TaMoN in P4/nmm
functional: HLE17
DOS near E_F (about ±0.4 eV): 0.329 states/eV per atom

CaZn2O3 in P3m1, Fe substitutional on Zn (Fe_{Zn}) (site 2 of 2), on 1 of 8 sublattice sites
functional: r²SCAN
substitutional energy: 1.02 eV

P4N3Cl11 in R3, S substitutional on N (S_{N}), on 1 of 6 sublattice sites
functional: SCAN0
calculated energy of the lowest unoccupied state relative to the highest occupied state: 2.852 eV
net magnetic moment of the simulation cell (spin only): 1 μB
largest local spin magnetic moment μ_spin: 0.290 μB

MgTiCuIn, (110)-oriented slab, ~11 Å thick, outermost In replaced by Al
functional: GGA-PBEsol
mean nearest-neighbour distance: 2.650 Å
vertical distance between the top and bottom atoms: 8.945 Å
substituent–host NN distance in the slab: 2.835 Å

Li2FeAlO4 in Pmn21, N substitutional on O (N_{O}) (site 2 of 3), on 1 of 16 sublattice sites
functional: HSE
calculated largest energy gap near the Fermi level: 2.357 eV
calculated energy of the lowest unoccupied state relative to the highest occupied state: 2.357 eV
net magnetic moment of the simulation cell (spin only): 19 μB
largest local spin magnetic moment μ_spin: 4.131 μB

Y3AsS2 in Immm, (100) facet, film 3.9 angstroms in thickness
functional: HSEsol
calculated energy gap: 0.00 eV

MgInAsSe in R3m
functional: HSE
calculated energy gap: 1.35 eV

2H delafossite CuAlO2, Na substitutional on Cu (Na_{Cu}), 5.56% Na-doped
functional: HSE
a-axis length: 2.858 Å
length of lattice vector c: 11.33 Å
average bond length at the dopant site (2 nearest neighbors): 2.019 Å
change in cell volume per atom: 0.595 %

Cu3AsS4 in P-43m, Co substitutional on As (Co_{As}), on 1 of 4 sublattice sites
functional: DFT-LDA
DOS near E_F (about ±0.4 eV): 0.485 states/eV per atom

Ti2RhNiSb2 in R3m, (11-20) facet, film 4.2 angstroms in thickness
functional: PBEsol+SOC
surface energy σ: 1.49 J m⁻²

Mn2Rh3Ge in P-3m1
functional: r²SCAN
C13: 120.0 GPa
C33: 345.5 GPa
C44: 89.47 GPa
largest local spin magnetic moment μ_spin: 3.948 μB
Voigt-Reuss-Hill Poisson ratio ν_VRH: 0.289
longitudinal sound velocity v_l (polycrystalline): 5.734 km s⁻¹

NbSn2Se6 in C2/m
functional: r²SCAN+D3(BJ)
average distance d_avg from Se to the 3 nearest atoms: 2.684 Å